Calculated properties

With DD-RSH-CAM with spin-orbit coupling, we obtain for Cs4K2(O2)3 [Immm] a calculated energy band gap of 5.58 eV.

Calculations on Li₄CdP₂ [R3̄m, rhombohedral] with r2SCAN yield a high-frequency dielectric constant ε∞ of 6.17.

With Boltzmann equation in r2SCAN+rVV10, we obtain for KLaSe₃ [Pmmn, orthorhombic] (temperature: 300) an average lattice thermal conductivity at 300 K from the Boltzmann transport equation with r2SCAN of 1.19 W m-1 K-1.

With r2SCAN, we obtain for RbNaSc2O4 [P2/m] a high-frequency dielectric constant ε∞ of 3.66.

Calculations on RbPbIBr₂ [P4/mbm, tetragonal] with r2SCAN+rVV10 yield a cell volume per atom of 40.3 Å³/atom.

Calculations on rhenium nitride tetrachloride (ReNCl₄) [I4, tetragonal] with HSE06 yield a calculated energy band gap of 1.90 eV.

Calculations on La₆Mg₂Cu [P6̄2m, hexagonal] with a learned potential, which relaxed it where DFT didn't yield a MLIP-relaxed volume of 31.29 Å³/atom, a MLFF formation energy at the MLFF-optimized geometry of -0.050 eV/atom and an energy above the hull after geometry optimization with a machine-learning force field alone of 42 meV per atom.

With r2SCAN+rVV10, we obtain for BiAl2Se4 [P4/nnc] a formation energy per atom of -0.85 eV/atom.